Simulation summary

* interstitial O in amorphous InGaZnO4 of low density (5.53 g/cm³), charge -2, as an oxide ion, with O bonded to Ga at 1.87 Å, Zn at 1.87 Å, Ga at 1.88 Å: r2SCAN (remark: a learned potential made the glass) wavenumber of the highest harmonic normal mode of the defect in a frozen host 703 cm-1, atoms-in-molecules (AIM) charge on that oxygen atom -1.33 e
* Os (osmium) (space group P63/mmc, no. 194), sheared along [2-1-10] on (0001), cell otherwise free to relax: PBEsol (remark: not checked against measurements; in r2SCAN an instability sets in before the peak) engineering shear strain γ at the ideal shear strength 15.4 %
* substitutional C at the S site in a freestanding 2H-MoS2 monolayer under a tensile biaxial strain of 4%: r2SCAN+rVV10 (remark: a lower bound, as the guest's own compounds aren't counted; not checked against measurements) E_f(q=0) under Mo-rich conditions with graphite as the C reference 2.50 eV, E_f(q=0) under S-rich conditions with graphite as the C reference 3.82 eV
* a shorted capacitor of polar (Pca21) Hf0.5Zr0.5O2 (111) between Pt(111) electrodes, 6 cation planes thick, ordered alloy, fcc Pt strained to fit the film, abrupt single-domain model, polarization counted from cubic fluorite, with Y in place of all the outermost cations and 1/2 O removed for each outermost cation at its top interface, at the bottom electrode: PBEsol on r2SCAN+rVV10 geometries (remark: the same calculation in r2SCAN+rVV10 missed its lab check; an electrode reconstructed; includes any change in the interface's bonding) change in electron Schottky barrier height on polarization reversal (P away from minus toward the electrode) -0.05 eV
* Al (aluminum) (space group Fm-3m, no. 225), Mo substitutional: PBEsol on r2SCAN geometries (remark: not checked against measurements) E_sol(Mo) vs. bulk Mo -0.70 eV
* amorphous In-Ga oxide (In:Ga = 2:1), O atom (bonded to 4 In; 3.70 Å from the defect) at interstitial H (charge +1; as a hydroxyl; nearest metals Ga at 2.2 Å, Ga at 2.5 Å, In at 2.7 Å, In at 2.8 Å and Ga at 2.8 Å): LAK on r2SCAN geometries (remark: such values missed their lab check; a learned potential made the glass) ¹⁷O NMR quadrupolar coupling parameter C_Q 1.91 MHz
* gaseous MnO(OH)2, name: dihydroxooxomanganese: G0W0@ωB97X-D3(BJ)//ωB97X-D3(BJ) (remark: not checked against measurements) ionization energy of occupied level 7, counted from the highest, degenerate levels grouped 12.7 eV, ionization energy of occupied level 8, counted from the highest, degenerate levels grouped 12.8 eV, ionization energy of occupied level 9, counted from the highest, degenerate levels grouped 13.0 eV, ionization energy of occupied level 10, counted from the highest, degenerate levels grouped 13.2 eV, ionization energy of occupied level 11, counted from the highest, degenerate levels grouped 13.5 eV, ionization energy of occupied level 12, counted from the highest, degenerate levels grouped 13.8 eV
* amorphous Ga-Zn-O with Ga:Zn = 1:2, O atom (bonded to 3 Zn; 2.98 Å from the defect) at interstitial H (charge +1; as a hydroxyl; nearest metals Zn at 2.5 Å, Ga at 2.5 Å, Zn at 2.6 Å, Zn at 2.9 Å and Zn at 3.1 Å): HSE06 on r2SCAN geometries (remark: such values missed their lab check; a learned potential made the glass) ¹⁷O NMR quadrupolar coupling parameter C_Q 4.60 MHz
* F-terminated Si(100)-(2×1) (one F per dimer atom), surface F atom (bonded to Ta of the adsorbate; 0.9 Å above the adsorbate-free surface's top heavy atom) beside reacted Ta(NMe2)5 (split into C8H24FN4Ta (with F from the slab, with no bond to the surface) and C2H6N (on Si)), at a coverage of 0.85/nm²: r2SCAN+rVV10 (remark: other products may be lower) substrate–adsorbate bond distance d(F–Ta) 1.95 Å
* α-gallium nitride, Sc-vacancy pair (Sc_Ga–V_Ga), charge -2, spin 1/2, about C1 symmetry, nucleus: Ga with 4 N at 1.95 Å, 3.49 Å from the atom with the most spin: PBEsol on HSE06 geometries (remark: the isotropic part lacks core polarization) isotropic hyperfine parameter a(⁶⁹Ga) -9.05 MHz, dipolar hyperfine coupling T(⁶⁹Ga) (A∥ = A_iso + 2T) 0.41 MHz
* SiO2(101) (α-cristobalite, 4.9 single silanols/nm²), band of the antisymmetric deformation of CH3 bonded to N (4 modes per cell) at the reacting site after the step O-HfCl3* + Me2NNH2 → O-HfCl2(NHNMe2)* + HCl (earlier: HfCl4 binds at O-H and loses Cl as HCl), in-plane cell area of 1.6 nm²: r2SCAN+rVV10 (remark: such values missed their lab check in r2SCAN+rVV10; the product may have lower forms) harmonic wave number of the lowest-energy mode in the band 1468 cm-1, ν̃_harm of the band's highest-wavenumber component 1495 cm-1
* amorphous Ga-Zn-O with Ga:Zn = 2:1, O atom (bonded to 3 Ga and 1 Zn; 3.36 Å from the defect) at interstitial H (charge -1; as H on metal; nearest metals Ga at 1.6 Å, Zn at 1.8 Å, Ga at 3.0 Å, Ga at 3.1 Å and Ga at 3.2 Å): r2SCAN (remark: not checked against measurements; a learned potential made the glass; usually not the lowest form at this charge; includes a lasting rearrangement of the glass; without the cell's charged background, about 0.2 eV higher per unit of positive charge; with the core hole its sign may differ) initial-state ΔBE(O 1s) vs. the O mean in the defect-free film 0.32 eV, O 1s binding energy shift in the initial-state approximation, relative to the same atom without the defect -0.12 eV